At the GFN1-xTB (tight binding) level, GeSi9 (space group R3m) (+2% uniaxial strain along [1-100]) shows an effective mass of electrons of 0.34 m₀.
According to PBE0@PBE, HfZr3O8 (space group P-4m2, No. 115) (applied [001]–[110] shear of +4.5%) has a calculated band gap of 6.90 eV.
According to revTPSS, Fe3Ag3Se4 (space group Cm, No. 8) has a N(E) within ~0.2 eV of E_F of 0.685 states/eV per atom, a spin polarization ratio near the Fermi energy of -49.31 % and a largest atomic spin magnetic moment of 3.035 Bohr magnetons.
At the PBE level, ZrNb3N4 (space group R-3m) (at 2 GPa) shows a cell volume per atom of 11.0 A^3/atom.
According to LDA, Pb2TiSnO6 (space group I4mm, No. 107) (-0.8% (001) biaxial strain) has a hole effective mass (harmonic mean over directions) of 0.567 m₀.
At the SevenNet-0+D3(BJ) (machine-learned potential) level, LiAlBr4 (space group Cmmm, No. 65) shows an E_form of -1.44 eV/atom.
At the GFN1-xTB (tight binding) level, WS2 (space group P63/mmc) (-1.2% uniaxial strain along [11-20]) (remark: doubtful) shows an effective mass of electrons of 0.84 m₀.
At the r²SCAN level, Zr2Rh4AlSb (space group R-3m, No. 166) (-2% (0001) biaxial strain) shows a relative change in the (0001) interplanar spacing of 2.623 %.
According to MACE-MPA-0+D3(BJ) (machine-learned potential), Sn2LaTaO6 (space group C2/m, No. 12) has an E_form of -2.52 eV/atom.
At the PBEsol level, Mo7CrN8 (space group P3m1, No. 156) (+1.2% (0001) biaxial strain) shows a length of lattice vector a of 5.721 Å, a unit-cell parameter c of 5.526 Å, a ρ of 8.861 g/cm^3, a mean distance to the closest neighbouring atom of 2.105 Å, a d_min(Cr–first shell) of 2.041 Å and a first-shell Cr bond distance (max.) of 2.185 Å.
At the PBE level, Ga2AlP3 (space group Imm2) (remark: without LO-TO splitting) shows a highest-frequency Γ mode without LO–TO splitting of 423 cm-1.
At the PBEsol level, Cs2Sn2Cl3Br3 (space group Pmm2, No. 25) (+2.4% equibiaxial strain in (001), other strain components zero) shows a hole effective mass (harmonic mean over directions) of 0.105 m₀, an elastic strain energy of 5.545 meV atom⁻¹ and an average in-plane stress (σ_xx + σ_yy)/2 (tensile > 0) of 0.977 GPa.
At the PW91 level, FePtNi (space group P3m1) (+2% biaxial strain in the (0001) plane) shows a total magnetic moment per atom of 1.26 μ_B/atom.
According to LDA, a 2D sheet of CaCl2 (+3% in-plane uniaxial strain perpendicular to the shortest lattice vector) has an elastic strain energy of 3.176 meV atom⁻¹ and a uniaxial stress (tension positive) of 0.744 N/m.
According to MACE-MPA-0 (machine-learned potential), Sn2GeSiO8 (space group Pmmm) has an E_form of -1.90 eV/atom.
According to PBEsol, Ti4NbN5 (space group Immm) has a ρ of 6.155 g/cm^3, a mean distance to the closest neighbouring atom of 2.104 Å, a length of lattice vector a of 2.997 Å, a b-axis lattice constant of 4.248 Å, a unit-cell parameter c of 15.02 Å and an average Nb-site bond length (6 nearest neighbors) of 2.154 Å.
According to PBEsol, tetragonal NaNbO3 (space group P4/mbm) (+1% biaxial strain in the (100) plane) has a calculated band gap of 1.61 eV. In the lab, unstrained NaNbO3 (Pbcm) shows a band gap of 3.4 eV (photoconductivity).
According to PBE, Ag2CuTi (space group P4/mmm, No. 123) (at p = 16 GPa) has a N(E) within ~0.2 eV of E_F of 1.260 states/eV per atom, a Fermi-surface average of v_F of 2.280 10⁵ m/s, a spin polarization ratio near the Fermi energy of 42.23 % and a largest atomic spin magnetic moment of 0.946 Bohr magnetons.
At the BLYP level, Ni2AuSb (space group Fm-3m) shows an E_form of 0.08 eV/atom.
According to PET-OMAD-S+D3(BJ) (machine-learned potential), cubic perovskite CsCdF3 (space group Pm-3m) (-0.8% biaxial strain in the (001) plane) has a cell volume per atom of 17.2 A^3/atom.
At the LDA level, GeO2 (space group I-4m2, No. 119) (+2% equibiaxial strain in (100), other strain components zero) shows an elastic strain energy of 2.441 meV atom⁻¹ and an average in-plane stress (σ_xx + σ_yy)/2 (tensile > 0) of 1.142 GPa.
According to r²SCAN, Al4C2Sn (space group R3m, No. 160) has a N(E) within ~0.2 eV of E_F of 0.224 states/eV per atom.
According to PBE, MnS (space group R-3m) (+1.6% uniaxial strain along [0001], other dimensions held) has a calculated band gap of 0.73 eV.
According to PBEsol, RuCoNi2Si8 (space group R3m, No. 160) (at p = 8 GPa) has a cell volume per atom of 12.7 A^3/atom.